calcium manganese ruthenium silicide CaMnRuSi2 (I-4m2), (100) slab, 4.0 Å thick film
functional: HISS
density of states within about 0.2 eV of the Fermi energy: 0.386 states/eV per atom
near-EF spin polarization: 26.35 %
maximum atom-resolved spin moment: 4.304 μB

LaPd5Ag2 (I4/mmm)
functional: GAM
density of states within about 0.2 eV of the Fermi energy: 0.233 states/eV per atom

Ag-Cu compound Ag7Cu3 (Amm2)
functional: HSE06 hybrid DFT
density of states within about 0.2 eV of the Fermi energy: 0.230 states/eV per atom

HfTiSi4 (Pmma), (110) surface, 7.6 Å film
functional: r2SCAN meta-GGA
density of states within about 0.2 eV of the Fermi energy: 0.377 states/eV per atom

La-Pd-Al compound La2Pd6Al (R-3m), (0001) slab, 11.6 Å thick film
functional: DFT-LDA
density of states within about 0.2 eV of the Fermi energy: 0.349 states/eV per atom

Mn2NiAl3 (P4/mmm), (110) surface, 7.8 Å film
functional: r2SCAN meta-GGA
density of states within about 0.2 eV of the Fermi energy: 0.507 states/eV per atom
near-EF spin polarization: -42.74 %
maximum atom-resolved spin moment: 3.844 μB

V-Cr-Mn compound V4Cr2Mn3 (P-3m1)
functional: HSEsol
density of states within about 0.2 eV of the Fermi energy: 0.383 states/eV per atom

Sc-Hf-Pt compound ScHf3Pt2, (110) surface slab, film thickness ~8 Å, plane indexed on the ordered lattice, Ti replacing the outermost Sc atoms
functional: r2SCAN meta-GGA
density of states within about 0.2 eV of the Fermi energy: 0.753 states/eV per atom
near-EF spin polarization: 5.42 %
maximum atom-resolved spin moment: 0.935 μB

Zr-Co-Pt compound ZrCoPt2 (I4/mmm), (100) slab, 7.8 Å thick film
functional: r2SCAN+rVV10
density of states within about 0.2 eV of the Fermi energy: 0.676 states/eV per atom
near-EF spin polarization: -23.93 %
maximum atom-resolved spin moment: 2.122 μB

hafnium tantalum silicide HfTaSi (P4/nmm), (100) slab, 7.6 Å thick film
functional: DFT-LDA
density of states within about 0.2 eV of the Fermi energy: 1.032 states/eV per atom

Hf-Pd-Cu-Ga compound HfPdCuGa (F-43m)
functional: DFT (PBEsol)
density of states within about 0.2 eV of the Fermi energy: 0.359 states/eV per atom
⟨vF⟩: 5.158 10⁵ m/s
shear modulus (VRH average): 23.12 GPa
aggregate Young's modulus Y (VRH): 66.18 GPa
c11: 169.5 GPa
c12: 156.9 GPa

Ba3Pd3Cu, (001) film, about 15 Å thick (on the ordered crystal's own axes)
functional: optB88-vdW
density of states within about 0.2 eV of the Fermi energy: 0.327 states/eV per atom

Nb-W compound Nb11W (Immm), (001) slab, 14.7 Å thick film
functional: DFT (PBEsol)
density of states within about 0.2 eV of the Fermi energy: 1.197 states/eV per atom

Ni-Cu compound NiCu2 (P-3m1), (10-11) slab, 10.2 Å thick film
functional: r2SCAN+rVV10
density of states within about 0.2 eV of the Fermi energy: 0.646 states/eV per atom

tantalum ruthenium germanide TaRu3Ge2 (P4/mmm), (110) slab, 8.5 Å thick film
functional: HSE12
density of states within about 0.2 eV of the Fermi energy: 0.270 states/eV per atom

scandium nickel aluminum nitride ScNiAlN (P4/nmm)
functional: BEEF-vdW
density of states within about 0.2 eV of the Fermi energy: 0.410 states/eV per atom

TiAu2Zn2 (Cmcm), (001) surface, 4.3 Å film
functional: r2SCAN meta-GGA
density of states within about 0.2 eV of the Fermi energy: 0.605 states/eV per atom

Co-Pt-Pd-Ni compound Co4Pt3Pd2Ni (P4/mmm), (110) slab, 5.6 Å thick film
functional: DFT (PBEsol)
density of states within about 0.2 eV of the Fermi energy: 1.563 states/eV per atom
near-EF spin polarization: -66.25 %
maximum atom-resolved spin moment: 2.099 μB

Er-Zn compound ErZn2 (Imma)
functional: optPBE-vdW
density of states within about 0.2 eV of the Fermi energy: 2.478 states/eV per atom
near-EF spin polarization: -72.88 %
maximum atom-resolved spin moment: 2.485 μB

Ca-Mg-Au-Al compound CaMgAuAl (C2/m)
functional: TASK
density of states within about 0.2 eV of the Fermi energy: 0.352 states/eV per atom

Fe-Co compound Fe2Co (P-3m1), (10-10) slab, 10.3 Å thick film
functional: r2SCAN+rVV10
density of states within about 0.2 eV of the Fermi energy: 0.436 states/eV per atom
near-EF spin polarization: -40.19 %
maximum atom-resolved spin moment: 3.127 μB

iron arsenide Fe3As (P6_3/mmc), (0001) slab, 8.4 Å thick film
functional: BEEF-vdW
density of states within about 0.2 eV of the Fermi energy: 0.777 states/eV per atom
near-EF spin polarization: -26.68 %
maximum atom-resolved spin moment: 2.610 μB

Y-Pd-Al compound Y3PdAl5 (P-62m), (10-10) slab, 12.1 Å thick film
functional: DFT (PBEsol)
density of states within about 0.2 eV of the Fermi energy: 0.698 states/eV per atom

Y-Rh-Ga-Al compound YRh4Ga2Al (R-3m), (10-10) slab, 6.2 Å thick film
functional: HSE06 hybrid DFT
density of states within about 0.2 eV of the Fermi energy: 0.334 states/eV per atom